crystal, method, remark, maximum atomic magnetic moment μ_max [μB], net magnetization [T], absolute spin polarisation at the Fermi level [%], E(lowest non-FM order) − E(FM) [meV per magnetic atom]
antiperovskite Ca₃GeN, DFT-r2SCAN, the magnetic order is undecided, 0.30, 0.06, 44, 2